Computed values

compound, space group, system, functional, result
Pd7BiTe2, I4/mmm, "(100) surface, 8.7 Å film", r²SCAN, surface formation energy 0.46 J/m^2
CeNiAlSi3 (cerium nickel aluminum silicide), Cmcm, -, r²SCAN, theoretical density 5.216 g/cm³; avg. NN distance rNN 2.496 angstrom; a-axis lattice constant 3.835 angstrom; lattice parameter b 16.86 angstrom; c 6.106 angstrom; ⟨dNN⟩ for Al 2.364 angstrom
SrAsH, P21/m, -, rVV10, calculated widest gap in the density of states around EF 0.505 eV; calculated gap between the highest occupied and lowest unoccupied levels 0.505 eV
Pt3In8Ga intermetallic, Pm-3m, "(111)-oriented surface, 7.4 Å thick", PBEsol, work function φ 4.19 eV